With r²SCAN+rVV10, we obtain for a Cu_Sb center in orthorhombic antimony selenide (Pnma) (4c site, 5-fold coordinated by selenium, average site–Se distance 2.84 Å) (remark: this charge state isn't settled) a distance from the Cu atom to its nearest neighbour, Se (charge -4) of 2.33 Å and a displacement of the Cu atom from the lattice site (charge -4) of 1.14 Å.